formula, system, method, remark, result
InN (P63mc) with Ge on 1.39% of the In sites (4.5×10²⁰ cm⁻³), "periodic array of neutral dopants, at the undoped r2SCAN lattice, no spin-orbit coupling", LAK on r2SCAN geometries, the same calculation in HSE06 missed its lab check, Fermi level relative to the valence band maximum 1.506 eV; shift of the absorption edge to higher energy 1.263 eV; optical effective mass of the conduction electrons 0.326 mₑ; bare plasma frequency ω_p 1.37 eV
"adsorbed Al(CH3)3 on CoAl(110) (mixed Al/Co termination, CH2CHCH2 precoverage 3.3 nm⁻²)", 0.91 nm² cell, rev-vdW-DF2, this method missed its lab check on clean surfaces, chemisorption or physisorption energy (negative if bound) -0.94 eV
a-In–Ga–Zn–O with cation ratio In:Ga:Zn = 1:1:2, "O atom (neighbours Ga at 1.91 Å (which has 4 O), Ga at 1.98 Å (4 O), In at 2.19 Å (5 O), In at 2.26 Å (6 O); 2.0 Å from the defect) at an O vacancy (charge +2; the missing O was bonded to 1 In and 2 Ga; nearest metals Ga at 1.8 Å, In at 2.4 Å, Ga at 2.7 Å, Ga at 3.2 Å and In at 3.6 Å), 1 eV broadening, energy scale calibrated to ZnO's measured peak", LAK with a full core hole on r2SCAN geometries, such values missed their lab check; a learned potential made the glass, onset energy of the oxygen K-edge NEXAFS spectrum at the 0.25 Mb level 532.50 eV; center of gravity of the O K-edge absorption from 528 to 548 eV 538.57 eV; position of the 1st of 3 absorption peaks at the O K edge 534.1 eV; O K-edge photoabsorption peak location (no. 2 of 3) 537.9 eV; O K-edge absorption peak energy (3rd of 3 peaks) 546.3 eV
(CH3)2NNH2* → CH3N(CH2)NH2* + H* step on an Ru(0001) slab with 1.9 chd per nm² already adsorbed, "1.59 nm² cell, chd: 1,3-cyclohexadiene", optB88-vdW//rev-vdW-DF2, the same calculation in rev-vdW-DF2 missed its lab check on clean surfaces' barriers; the clean surface's cell may differ in width, ΔE_TS relative to the clean surface (gas-phase reference for both) 0.40 eV